Simulation summary

hexagonal intermetallic W4Ni3 (P6/mmm) by DFT-r2SCAN => near-Fermi-level density of states (DOS, window half-width ≈ 0.2 eV) 1.112 states/eV per atom
tetragonal LiSr2NTe (P4/mmm), fixed LiCa2NTe cell by optB86b-vdW => near-Fermi-level density of states (DOS, window half-width ≈ 0.2 eV) 0.159 states/eV per atom
Ni4ZnSb (C2/m) by SOGGA => near-Fermi-level density of states (DOS, window half-width ≈ 0.2 eV) 0.658 states/eV per atom
MgTi2C (R-3m) by PBEsol+SOC => near-Fermi-level density of states (DOS, window half-width ≈ 0.2 eV) 0.571 states/eV per atom, mean Fermi speed 2.516 10⁵ m/s